Calculated properties

monoclinic Ga3Al2P2As3 in Cm by r2SCAN -> mean nearest-neighbour (NN) distance of aluminum for a coordination number of 4 2.412 Å, mean nearest-neighbour (NN) distance of gallium for a coordination number of 4 2.424 Å
monoclinic Pt4ZrS5Se5 in Cm, nanosheet, 1 layer thick by rVV10 -> formation energy -0.51 eV atom⁻¹
tetragonal CuTiZr in P4/nmm by r2SCAN -> density of states within about 0.4 eV of the Fermi energy 0.845 states/eV per atom, G_H 39.88 GPa, polycrystalline Young's modulus (Hill) 107.5 GPa, c11 144.1 GPa, c12 108.7 GPa, c13 85.60 GPa
tetragonal SnAg2BeS4 in I-4, (100) face, d_slab = 8.4 Å by PBEsol -> conduction band minimum below the vacuum level 3.97 eV